At the DFT (r2SCAN) level, Na on Bi's site in Aurivillius-phase SrBi2Ta2O9 [Cmc21] (remark: this charge state isn't settled) shows a sodium Bader net charge at a total defect charge of +3 of 0.90 e, a sodium Bader net charge at a total defect charge of +1 of 0.91 e and a sodium Bader net charge at a total defect charge of -2 of 0.90 e.
According to DFT (r2SCAN), Na_i in ordered In0.25Al0.75As [#215] (alloy with an ordered atomic arrangement) has a sodium Bader net charge at a total defect charge of +1 of 0.79 e.